Crystal; Symmetry; System; Theory; Remark; Result
LaIr2Al3; P6/mmm; Y substituting for La, 1 in 6; r2SCAN; -; substitution energy -0.39 eV
MgIn2As2; P63/mmc; -; PBEsol; without LO-TO splitting; ω_max(Γ) 242 cm^-1